Computed values

crystal  symmetry  system  method  Zn-C bond length (4 nearest C atoms) [Å]  force constant k of the Zn–C stretch (4 nearest C atoms) [eV/Å²]  Zn-Si bond length (6 nearest Si atoms) [Å]  force constant k of the Zn–Si stretch (6 nearest Si atoms) [eV/Å²]
3C-carborundum  #216  zinc interstitial defect, in the q = +2 charge state  r²SCAN  1.95  11.0  2.35  7.6